Computed values

compound  case  theory  remark  result
amorphous oxide with a metal composition of In:Ga:Zn = 1:1:2  In atom (neighbours O at 2.07, 2.08, 2.14 and 2.15 Å; nearest metal In at 3.00 Å; 2.8 Å from the defect) at an O vacancy holding one H (charge 0; as H on metal; the missing O was bonded to 3 In and 1 Zn; nearest metals Zn at 1.9 Å, In at 2.2 Å, In at 2.8 Å, In at 3.4 Å and Zn at 3.8 Å)  r2SCAN  not checked against measurements; a learned potential made the glass; this method's Ga and In couplings were 30 to 70% too small in two measured radicals; the isotropic part lacks core polarization; this form is never the stable one in HSE06  isotropic ¹¹⁵In hyperfine coupling 255 MHz; principal ¹¹⁵In hyperfine value (smallest in size) 224 MHz; principal ¹¹⁵In hyperfine value (middle in size) 226 MHz; principal ¹¹⁵In hyperfine value (largest in size) 314 MHz
isolated Ge⁰–W⁰ atom pair  for the lowest-energy unrestricted determinant found  scalar-relativistic MP2  unlike r2SCAN's  net number of unpaired spins (1.1 Å apart) 0.00; net number of unpaired spins (1.8 Å apart) 2; net number of unpaired spins (2 Å apart) 0.00; net number of unpaired spins (2.2 Å apart) 2